First-principles data

Within v2-sregTM, LaFeSi₃ (space group I4mm) is found to have a mean density of states in a window of roughly ±0.4 eV centred on EF of 0.472 states/eV per atom. Within DFT (r2SCAN), an Al atom occupying a Ge lattice site (Al_Ge) (site 3 of 7) in Sn₃Ge₇Si₂ (space group Cm) (site fraction 1/21) is found to have a mean density of states in a window of roughly ±0.4 eV centred on EF of 0.117 states/eV per atom. Within optB86b-vdW+U, GdV2O4 (space group I41/amd) (remark: not the ground state) is found to have a mean density of states in a window of roughly ±0.4 eV centred on EF of 0.501 states/eV per atom, a spin polarization near the Fermi level of 20.10 % and a highest spin moment of any atom of 6.865 μB. A Sb atom occupying a Se lattice site (Sb_Se) (next to 3 Hf) in ordered Hf₀.₅Zr₀.₅SeTe (space group P3̄m1) (site fraction 1/16) was studied in MS-B86bl, where its mean density of states in a window of roughly ±0.4 eV centred on EF equals 0.220 states/eV per atom.